Crystal & System & Theory & Remark & Result \\
\hline
Ag-doped Σ13 (510)[001] symmetric tilt GB in fcc Cu & substituted for Cu, areal solute concentration 3.07 atoms/nm² & r²SCAN & - & smallest distance between an silver atom and any copper atom 2.65 Å; Bader-analysis charge state of the silver solute (negative = electrons gained) -0.03 e; normal expansion relative to the clean grain boundary 0.09 Å \\
[Cu(C6H5N3)(H2O)2]⁺ in aqueous solution & distorted T-shaped, singlet, ligand bound by 1 ring N, protonated at ring N; ligand, in any protonation state: benzotriazole & ωB97M-V/SMD//B3LYP-D4 with no outer waters & - & partial charge on Cu from IAO population analysis 0.74 e; intrinsic atomic orbital charge on the benzotriazole ligand 0.13 e; average IAO charge per water ligand 0.07 e; partial charge on the most positive H atom from intrinsic atomic orbital analysis 0.441 e \\
a 5-layer stack of BN in Ab Bc Ca Ab Bc stacking & sites lettered from the bottom, anions in capitals & optB86b-vdW & not checked against measurements & average electrostatic potential at the atoms of layer 2 relative to those of layer 1 (layers numbered from the bottom) 163.1 mV; average electrostatic potential at the atoms of layer 3 relative to those of layer 2 (layers numbered from the bottom) 147.1 mV; average electrostatic potential at the atoms of layer 4 relative to those of layer 3 (layers numbered from the bottom) 145.0 mV; average electrostatic potential at the atoms of layer 5 relative to those of layer 4 (layers numbered from the bottom) 117.9 mV \\
*HCOOH → *HCOO + *H over Mo(110) & - & harmonic transition-state theory on optB88-vdW//rev-vdW-DF2 & the same calculation in rev-vdW-DF2 missed its lab check on barriers & decadic logarithm of the forward rate coefficient in s⁻¹ at 200 °C 7.6; decadic logarithm of the forward rate coefficient in s⁻¹ at 300 °C 8.6; decadic logarithm of the forward rate coefficient in s⁻¹ at 400 °C 9.3; log10(k_rev/s⁻¹) at 300 °C, per site at unit coverages -2.0; log10 of the reactive sticking coefficient at 300 °C 0.0 \\
wurtzite Al0.67Sc0.33N with Ca on 2.08% of the cation sites and Ti on 2.08% of the cation sites & stress-free, one quasi-random Al30Sc16TiCaN48 cell & r²SCAN & the same calculation in r2SCAN+rVV10 missed its lab check & kt^2 20.9 % \\
hydrogenated amorphous silicon carbonitride (SiCN:H) with 21% H (modelled as Si46N32C26H28) & one CH4 molecule, at one cell's bottleneck, in a ring of 8 Si, 4 C and 4 N atoms, centred 1.51 Å from the nearest atom of the undisturbed glass, closest contact H to H 1.81 Å, at the transition state & r²SCAN+rVV10 & the glass is a bond-switching model; for the intact gas, which may also react with the glass & highest harmonic frequency from the guest-only partial Hessian 3260 1/cm; 2nd highest harmonic eigenfrequency of the guest with the glass immobilised 3250 1/cm; 3rd highest harmonic frequency from the guest-only partial Hessian 3150 1/cm; 4th highest guest harmonic frequency in the frozen-host approximation 3000 1/cm; 5th highest guest harmonic frequency in the frozen-host approximation 1570 1/cm; 6th highest guest harmonic frequency in the frozen-host approximation 1550 1/cm \\
clean Co(0001) & reaction MoO2Cl* → MoO2* + Cl* (further dissociation; following MoO2Cl2 → MoO2Cl* + Cl*; the grafted Mo is bonded to four Co of the surface), A = 0.84 nm² per surface cell & r²SCAN+rVV10 & - & ZPE correction to Ea -0.02 eV; ZPE correction to the reaction energy -0.01 eV \\
gas-phase reaction TiCp(NMe2)3 → TiCp(NMe2)2 + NMe2 & - & ωB97M-V//PBE0-D3(BJ) & not checked against measurements; unsure, as CCSD(T) disagrees & enthalpy of bond dissociation at 298 K 254.2 kJ mol⁻¹; free energy change ΔG for the reaction at 298 K, 1 bar 194 kJ mol⁻¹; free energy change ΔG for the reaction at 500 K, 1 bar 153 kJ mol⁻¹; free energy change ΔG for the reaction at 700 K, 1 bar 114 kJ mol⁻¹ \\